Simulation summary

amorphous 4:1:1 indium-gallium-zinc oxide, O atom (bonded to 1 In and 2 Zn; 3.09 Å from the defect) at interstitial H (charge +1; as a hydroxyl; nearest metals In at 2.5 Å, In at 2.5 Å, In at 2.8 Å, In at 3.0 Å and In at 3.3 Å)
functional: LAK on r²SCAN geometries
remark: such values missed their lab check; a learned potential made the glass
electric quadrupole coupling constant C_Q of the O-17 nucleus: 4.92 MHz

α-cristobalite SiO2(101) surface with a coverage of 4.9 Cl/nm², etch step (*O)3SiCl + HF(g) → (*O)2SiClF + *OH (HF breaking the Si-O back bond), A_cell = 1.63 nm²
functional: RPBE//r²SCAN+rVV10
remark: r2SCAN+rVV10 missed its lab check on barriers
forward barrier from the adsorbed state: 1.29 eV
transition state energy E_TS referenced to the free reactants: 1.42 eV
backward activation energy E_a,b: 0.24 eV
overall E_a (max. rise from any state to a later state): 1.42 eV

alpha-aluminium oxide [No. 167], Ge-on-Al substitution neighboring a native O interstitial, charge 0, spin 1/2, about C1 symmetry, nucleus: Al with 6 O at 1.82 to 2.13 Å, 1.85 Å from the atom with the most spin
functional: r²SCAN on HSE06 geometries
remark: this charge is never the stable one; the isotropic part lacks core polarization
a_iso(²⁷Al): -14.4 MHz
²⁷Al dipolar hyperfine coupling b (A_∥ = a_iso + 2b): 0.75 MHz

molybdenum monophosphide [No. 187], Sn interstitial defect
functional: RPBE on r²SCAN geometries
remark: not checked against measurements; it pushes an atom of P off its site
solution energy of Sn relative to bulk Sn: 7.29 eV